formula  space group  system  functional  remark  result  experiment
MgScZr₂  P4mm  -  DFT-PBEsol  -  single-crystal elastic constant C13 57.03 GPa; single-crystal elastic constant C33 85.31 GPa; single-crystal elastic constant C44 49.89 GPa; direction-averaged Drude plasma frequency 3.095 eV; basal-plane Drude plasma energy ħω_p 3.351 eV; bare c-axis plasma frequency ωp,c 2.506 eV  -
TaTi3C2N2  P-6m2  -  DFT-r2SCAN  -  ρ 7.727 g/cm^3; mean nearest-neighbour distance 2.144 Å; lattice constant a 3.003 Å; lattice constant c 10.36 Å; avg. NN distance at the Ti site (6 neighbors) 2.152 Å  -
Al₃NiRu₂  Cmmm  with the lattice vectors of Ru₂PtAl₃  rSCAN  -  density of electronic states g(E) within roughly 0.2 eV on either side of the Fermi level 0.248 states/eV per atom  -
IrTaZr₂  P4₂/mmc  -  vdW-DF-cx  -  density of electronic states g(E) within roughly 0.2 eV on either side of the Fermi level 0.926 states/eV per atom  -
TiAlN2  I41/amd  -  PET-OMat-S (machine-learned potential)  -  bulk elastic modulus 244 GPa  -
Cs₂PbSb₂Sn  Pm  -  PET-MAD-S 1.6 (machine-learned potential)  -  V/N 42 Å³ per atom  -
F₆KP  R3̄  -  MS-B86bl  doubtful  E_form -2.6 eV/atom  F6KP (phase not stated): formation enthalpy = -2350.6 kJ/mol
HgMg₂Se₄Zn  I4̄2m  -  DFT-PBEsol  -  electron effective mass m* 0.11 m_e  -
As₄Ga₄InSb  Imm2  -  DFT-PBEsol  without LO-TO splitting  highest Γ-point phonon frequency 257 cm^-1  -
Al₂Ru₃Si  Cmmm  -  optB88-vdW  -  density of electronic states g(E) within roughly 0.2 eV on either side of the Fermi level 0.580 states/eV per atom  -
Cd₂GeSb₄Si  I4̄  at 3 GPa  DFT-HSE06  -  calculated E_gap 0.8 eV  -
Cu2SnSb  R-3m  -  MS-PBEl  -  calculated E_gap 0.0 eV  -